Calculated properties

ordered Mg0.125Zn0.875Se in F-43m, substitutional phosphorus impurity at the zinc site, ordered alloy, 24g Wyckoff site, 4-fold Se coordination, average bond length 2.46 Å; G0W0@r2SCAN + r2SCAN relaxation energies (remark: the host's gap may be too narrow; not converged with the cell's size; not checked against measurements); (+1/0) CTL above the VBM: 1.92 eV; (0/−1) CTL above the VBM: 2.19 eV